DFT results

| Formula | Symmetry | Method | Remark | Result |
|---|---|---|---|---|
| monoclinic K3CaV2O8 | C2/m | r²SCAN | - | volume 16 Å³ per atom |
| tetragonal LiTl2AgSe4 | I-4 | r2SCAN+rVV10 shifted to the HSE06 gap | - | calculated onset above band gap 0.02 eV; onset of direct absorption at 10 per μm 1.81 eV; direct absorption at 589 nm 18 per μm; efficiency of an ideal solar cell 0.5 μm thick by direct absorption 27.2 % |
| PbGa2NpBr8 | P2/m | r2SCAN+rVV10 | - | volume 35 Å³ per atom |
| monoclinic Tm5S7 | C2/m | r²SCAN | metallic, and in good metals electrons carry most of the heat | bulk over shear modulus 1.95; longitudinal sound speed 4.67 km/s; transverse sound speed 2.58 km/s; mean sound speed 2.87 km/s; Debye temperature 307 K; minimum lattice thermal conductivity 0.70 W/(m K) |
| orthorhombic Mg3In13 | Amm2 | r²SCAN | - | states at the Fermi level per eV per atom of its element (In 5s) 0.12; states at the Fermi level per eV per atom of its element (In 5p) 0.30 |
| hexagonal Zr6RhIn2 | P-62m | r²SCAN | - | bulk modulus 108 GPa |
| rhombohedral Rb4La3YS8 | R-3m | r2SCAN+rVV10 | - | electrons per atom (filled shells, S 3p) 4.9; band centre from the valence band top (filled shells, S 3p) -1.03 eV |
| monoclinic AuSbOS | P2_1 | r²SCAN | - | r2SCAN gap without the coupling 2.24 eV |